First-principles data

Compound; Space group; Theory; Cell volume per atom [A^3/atom]
CaPtN; P4/mmm; PET-MAD-S 1.6 (machine-learned potential); 16.7
AlInNb₂O₈; P2; PBEsol; 11.0